First-principles data

Compound	Symmetry	System	Method	Remark	Result
Ga0.75P0.25N	P63mc	random alloy	HSE	The cell didn't keep the structure that is given, since its atoms moved up to 1.6 Å from their sites, so its values are those of a distorted form	calculated energy band gap 1.49 eV
CsCuS4	P2_12_12_1	P_S, site 4a at 0.15 0.36 0.85, in the growth that favours it most	r2SCAN+rVV10 with HSE06 band edges	-	midgap formation energy 2.01 eV
Mg4TeSe2S	P-4m2	Li_Mg, site 2g at 0 0.5 0.15	r2SCAN+rVV10 with HSE06 band edges	further charges may be stable	transition level ε(0/−) measured from the VBM 1.10 eV; transition level ε(0/−) measured down from the CBM 1.76 eV
MgHf2Pt2 (110)	P4/mbm	outermost layer Hf, subsurface Pt	r²SCAN	-	WF 3.80 eV
KZn4P3	R-3m	P_Zn, site 6c at 0 0 0.41, in the growth that favours it most	r2SCAN with HSE06 band edges	further charges may be stable	midgap formation energy 2.18 eV
α-Al2O3	R-3c	La on Al's site next to interstitial H	HSE	-	total magnetisation (charge state +2) 1 μB; total magnetisation (charge state +1) 0 μB; total magnetisation (charge state -1) 0 μB
PdSO4	C2/c	C on O's site, site 8f at 0.17 0.06 0.79, in the growth that favours it most	r2SCAN with HSE06 band edges	further charges may be stable	charge-state +2 formation energy (EF at the VB maximum) 2.81 eV; charge-state +1 formation energy (EF at the VB maximum) 3.18 eV; charge-state 0 formation energy (EF at the VB maximum) 4.11 eV
Nb2B3	Cmcm	B migration by the vacancy mechanism, path: the easiest that leads in all three directions	r2SCAN on a learned potential's paths	-	activation energy for migration in all three dimensions 6.57 eV
Cu2MgO4	I41/a	Mg vacancy, in equilibrium with the phases into which the crystal would decompose	r2SCAN with HSE06 band edges	-	charge-state +2 formation energy (EF at the VB maximum) 2.50 eV; charge-state -2 formation energy (EF at the VB maximum) 6.63 eV
chalcopyrite BeSiN2	I-42d	N on Si's site	r2SCAN with HSE06 band edges	-	number of unpaired electrons (q = +1) 0.00; number of unpaired electrons (q = 0) 1; number of unpaired electrons (q = -1) 0.00
MgZnTeSe	R3m	(11-20) surface, ending in MgZnTeSe over MgZnTeSe	r2SCAN+rVV10	-	direction-averaged surface stress (tensile positive) 0.2 N/m
Ti3W	Fm-3m	(110) surface, ending in Ti3W over Ti3W	r²SCAN	-	direction-averaged surface stress (tensile positive) 0.8 N/m
RhF3	R-3c	Rh_i	HSE	-	transition level ε(2+/+) measured from the VBM 1.06 eV; transition level ε(2+/+) measured down from the CBM 2.09 eV; transition level ε(+/0) measured from the VBM 1.77 eV; transition level ε(+/0) measured down from the CBM 1.37 eV
Sr2Rh4GaSb3	P-4m2	(101) surface, ending in half a plane of Sr over RhSb	r²SCAN	-	WF 2.87 eV
LiSi2N3	Cmc2_1	P_Si	HSE	-	transition level ε(+/−) measured from the VBM 4.61 eV; transition level ε(+/−) measured down from the CBM 1.89 eV; transition level ε(−/3−) measured from the VBM 5.56 eV; transition level ε(−/3−) measured down from the CBM 0.95 eV
NaCl-type CaSe	-	self-localized electron	r2SCAN+rVV10	no self-trapped carrier was found	E_trap 0.00 eV